DFT results

Q: What does r²SCAN give for the (0 0 1) face of tetragonal Na4SnSe4 (P-421c) (thickness t = 14.5 Å)?
A: The electron affinity (EA) is 3.81 eV.

Q: What does HISS give for the (1 0 0) face of tetragonal Zr2N2O (I4/mmm) (thickness t = 8.0 Å)?
A: The electron affinity (EA) is 1.77 eV.

Q: What does HSE06 give for the (1 1 0) face of monoclinic Pb3Sn2Se2Te3 (C2/m) (thickness t = 8.3 Å)?
A: The electron affinity (EA) is 3.70 eV.

Task: estimate the vdW-DF3-opt1 result for the (1 1 0) face of orthorhombic Ag2TeS (Cmc21) (thickness t = 4.1 Å).
Answer: electron affinity (EA) 3.99 eV